First-principles data

At the r²SCAN+rVV10//rev-vdW-DF2 level, Ru(cyclo[CH2CHCHCHCHCH])/Ru(10-15) (remark: the same calculation in rev-vdW-DF2 missed its lab check) shows a formation energy (against Ru(s), CH4(g) and H2(g)) of 4.62 eV. At the HISS level, O at an interstitial site in amorphous In-Ga-Zn oxide (In:Ga:Zn = 3:1:1 at. ratio) (at a site where it rests at charge 0 as a peroxide ion, with O bonded to Zn at 1.96 Å, In at 2.22 Å, In at 2.26 Å, and O bonded to Ga at 2.03 Å, Zn at 2.05 Å, In at 2.59 Å, Fermi level at the conduction band minimum, against ½O2) (remark: a learned potential made the glass; not checked against measurements, and a related check on crystals missed; a single hole may be bound too weakly; one site in one model; a lower form of another sort isn't counted) shows a formation energy (charge -1) of -0.25 eV. At the rev-vdW-DF2 level, Ir(EtCp)(CO) adsorbed on Ir(111) (remark: this method missed its lab check) shows a formation energy (against Ir(s), CH4(g), H2O(g) and H2(g)) of 6.64 eV. According to RPBE//rev-vdW-DF2, Co(tmeda)(CH3)Cl adsorbed on Al/Co-terminated CoAl(110) (tmeda: tetramethylethylenediamine) (remark: the same calculation in rev-vdW-DF2 missed its lab check; some starts fell apart, so it may be short-lived) has a formation energy (against Co(s), CH4(g), NH3(g), HCl(g) and H2(g)) of 8.46 eV. At the RPBE//rev-vdW-DF2 level, HCO on Al/Rh-terminated RhAl(110) (remark: the same calculation in rev-vdW-DF2 missed its lab check) shows a formation energy (against CH4(g), H2O(g) and H2(g)) of 1.94 eV. At the HSE06 level, H interstitial near the amorphous HfO2/amorphous Al2O3 interface (4.6 Å into the amorphous Al2O3 from interface 2, bonded to 1 O at charge +1, bonded to 2 Al at charge -1, Fermi level at the VBM of amorphous HfO2, against H2 molecules) (remark: one site in one model; not checked against measurements) shows a formation energy (charge +1) of -2.82 eV, a formation energy (charge 0) of 2.48 eV and a formation energy (charge -1) of 4.69 eV. At the RPBE//rev-vdW-DF2 level, CCHCHCC on Mo(321) (remark: the same calculation in rev-vdW-DF2 missed its lab check) shows a formation energy (against CH4(g) and H2(g)) of 5.59 eV. At the r²SCAN level, the N_O defect in a-In-Ga-Zn-O with a cation ratio of In:Ga:Zn = 2:2:1 (at an O site originally bonded to Zn at 1.91 Å, In at 2.14 Å, In at 2.18 Å, In at 2.25 Å, Fermi level at the conduction band minimum, against ½N2 and ½O2) (remark: a learned potential made the glass; not checked against measurements, and a related check on crystals missed; one site in one model) shows a formation energy (charge +1) of 5.54 eV and a formation energy (charge -1) of 4.47 eV. According to r²SCAN+rVV10//rev-vdW-DF2, CH2C(CH2)O on Cu(111) (remark: the same calculation in rev-vdW-DF2 missed its lab check) has a formation energy (against CH4(g), H2O(g) and H2(g)) of 3.62 eV. According to optB88-vdW//rev-vdW-DF2, Al(CH3)2* on Al-terminated θ-CuAl2(001) precovered by CH3* at 6.8 nm⁻² (1.46 nm² cell) (remark: the same calculation in rev-vdW-DF2 missed its lab check on clean surfaces; the surface itself rearranges; the layer rearranges into a higher form than its reference, and a lower one may exist) has a formation energy (against Al(s), CH4(g) and H2(g)) of 1.25 eV and a change in adsorption energy from the clean surface (positive if weaker) of 0.60 eV. According to HSE06, O-vacancy defect in a-In-Ga-Zn-O of metal composition In:Ga:Zn = 1:1:2 (atomic) (mean over 5 sites with 2 Ga + 1 Zn around the O site, Fermi level at the conduction band minimum, against ½O2) (remark: a learned potential made the glass; not checked against measurements; some of its traps are shallow in r2SCAN, and may ionise in a larger cell) has a formation energy (charge 0) of 3.78 eV. At the DD-PBE0 level, an interstitial O2 molecule in amorphous InGaZnO4 of low density (5.53 g/cm³) (at a site beside a void where it rests at charge 0 as a triplet O2 molecule, with O bonded to no metal, and O bonded to no metal, Fermi level at the conduction band minimum, against O2 gas) (remark: a learned potential made the glass; not checked against measurements, and a related check on crystals missed; without dispersion; one site in one model) shows a formation energy (charge -1) of -1.08 eV. At the r²SCAN+rVV10//rev-vdW-DF2 level, the adsorbate cyclo[C(CH)CCHCHCH] on an Al3Sc(111) slab with Al and Sc both in the terminating layer (remark: the same calculation in rev-vdW-DF2 missed its lab check) shows a formation energy (against CH4(g) and H2(g)) of 7.27 eV. According to HSE06, oxygen vacancy (V_O) close to the interface between amorphous SiO2 and amorphous InGaZnO4 (model 2) (0.5 Å into the amorphous SiO2 from interface 2, at a site bonded to 1 Si + 2 Zn, Fermi level at the VBM of amorphous InGaZnO4, against O2 molecules) (remark: one site in one model; includes a wider rearrangement of the stack; not checked against measurements) has a formation energy (charge 0) of 4.67 eV. According to HISS, V_N near the interface of SiO2 and Si3N4, with SiO2 on top (1.8 Å into the amorphous Si3N4 from interface 1, at a site bonded to 3 Si, Fermi level at the VBM of amorphous Si3N4, against N2 molecules) (remark: one site in one model; not checked against measurements) has a formation energy (charge -1) of 7.77 eV. At the RPBE//rev-vdW-DF2 level, Ti(N(CH3)2)/Ti5Si3(0001) (Si/Ti termination) (remark: the same calculation in rev-vdW-DF2 missed its lab check; the program warned about an electronic state) shows a formation energy (against Ti(s), CH4(g), NH3(g) and H2(g)) of 1.48 eV.